With BEEF-vdW, we obtain for the (001) surface of Ag4Cu (C2/m) (11.4 Å film) (remark: doubtful: it includes the strain energy of another functional's geometry) a γ_surf of 0.85 J m⁻².

With HSEsol, we obtain for the (10-10) surface of Nb2Co3Al (P63/mmc) (4.2 Å film) (remark: doubtful: it includes the strain energy of another functional's geometry) a γ_surf of 3.02 J m⁻².

Calculations on NiAs-type aluminum monophosphide (P63/mmc) with HSE yield a mean density of states in a window of roughly ±0.4 eV centred on EF of 0.109 states/eV per atom.

Calculations on Sr4CrMoO8 (Cmmm) with LDA yield a net magnetization of 0.14 μB per atom.

Calculations on neutral Al on the Fe site (Al_Fe) in Fe2AlGe (Pm-3m) (cell size N_atoms = 32) with GGA-PBEsol yield a mean density of states in a window of roughly ±0.4 eV centred on EF of 0.808 states/eV per atom.

Calculations on the (100) surface of MgBiS2Br (C2/m) (18.9 Å film) with r²SCAN yield an IP of 5.50 eV.

With LDA, we obtain for Cs2RbScF6 (Fm-3m) an E_form of -3.53 eV per atom.

With SCAN, we obtain for a neutral Al interstitial (Al_i) in BaPtAl6 (P4/mmm) (32-atom cell, chemical potentials of the pure elements) (remark: doubtful: it includes the strain energy of another functional's geometry) a defect formation energy of 0.75 eV.

Calculations on Se on the S site (Se_S) in 1T-niobium(IV) sulfide (P-3m1) (sublattice concentration 1/18) with sX-LDA yield a mean density of states in a window of roughly ±0.4 eV centred on EF of 0.457 states/eV per atom.

Calculations on Y3TiO6 (R3) with HSEsol yield a net magnetization of 0.10 μB per atom.

Calculations on a (1 1 0)-oriented surface of BaAu2Si (I41/amd) (3.8 Å thick) with MS-B86bl yield an IP of 3.26 eV.

With GGA-PBEsol, we obtain for a (1 0 0)-oriented surface of tetraberyllium boride (Be4B) (P4/nmm) (5.0 Å thick) a γ_surf of 2.28 J m⁻².